{"compound": "regular As-As bond with added NH near the interface of Al2O3 on As-terminated GaAs(001)", "system": "1.0 Å into the GaAs from its upper (001) interface with Al2O3, arsenic-terminated (interface 1)", "method": "HSE06 hybrid DFT", "remark": "one site in one model; the passivant doesn't stay bonded at the defect; this method missed its lab check", "isotropic As-75 hyperfine coupling of the atom with the most spin (charge state -1) [MHz]": 318.5}
{"compound": "regular As-As bond with added H and F near the interface of Al2O3 on As-terminated In0.5Ga0.5As(001)", "system": "1.2 Å into the In0.5Ga0.5As from its upper (001) interface with Al2O3, arsenic-terminated (interface 1)", "method": "HSE06 hybrid DFT", "remark": "one site in one model; this method missed its lab check", "isotropic As-75 hyperfine coupling of the atom with the most spin (charge state +1) [MHz]": 166.6}